Computed values

Task: estimate the r2SCAN result for a (101)-oriented Ba3GeO5 surface (I4/mcm).
Answer: γ_surf 0.74 J/m^2